Calculated properties

Crystal, Symmetry, System, Theory, Remark, Result
Hf1 S10 Ti4, P-3m1, "ε_biax = +3% in the (0001) plane, all other strains zero", r2SCAN+D3(BJ), -, mean distance to the nearest neighbour 2.468 Å; shortest distance from Hf to its first shell of neighbours 2.522 Å; longest distance from Hf to its first shell of neighbours 2.522 Å
Hf1 O2, Pmn21, shear strain of +1.12% between the [100] and [010] directions, r2SCAN, doubtful, hole mass (harmonic mean over directions) 3.202 m_e
Ba1 Ga2 Pb1 Zn1, Imm2, -, HSE06, -, bulk modulus 44 GPa
Ge1 O6 Ta1 Y1, P42nm, -, SevenNet-0 (machine-learned potential), -, volume 12 Å³ per atom
C6H4Br2O2S, Pc, biaxially strained by +2% in the (001) plane, r2SCAN+D3(BJ), -, longest distance from S to its first shell of neighbours 1.724 Å; strain normal to the (001) plane -0.805 %
C3H9IPb, P21/m, -, PET-OMAD-S+D3(BJ) (machine-learned potential), -, shear modulus (Hill average) 5.27 GPa; Young's modulus (Hill average) 12.92 GPa; Poisson's ratio (Hill average) 0.226
Al5 Co1 Hf1, P4/mmm, -, LDA, -, theoretical band gap 0.0 eV
Co1 Pd1 S3, R3c, -, PBEsol+DMFT, -, largest lasting moment of a d shell in the paramagnet 0.280 μB; largest instantaneous moment of a d shell 1.411 μB; mass enhancement of the quasiparticles 1.296
C6H8B2O4, P-1, +2.4% biaxial strain in the (010) plane, LDA, -, theoretical band gap 3.3 eV
Sc4IrCo3, P4/mmm, -, SevenNet-l3i5 (machine-learned potential), -, lowest optical phonon at the zone centre (negative if imaginary) 43.74 cm⁻¹
Be3 Mg4 S6 Se1, R3m, -, r2SCAN, -, mean electron mass 0.42 electron masses
Hf2 Pt1 S2 Se4, Cm, uniaxial [001] strain of +1%, OFR2, -, theoretical smallest direct gap 1.065 eV